formula	space group	case	method	volume [Å³/atom]
GaB3N2As2	R3m	-	PBEsol	11.2
Nb$_5$TiC$_3$B$_3$	P3m1, no. 156	under 7.5 GPa pressure	r2SCAN	11.2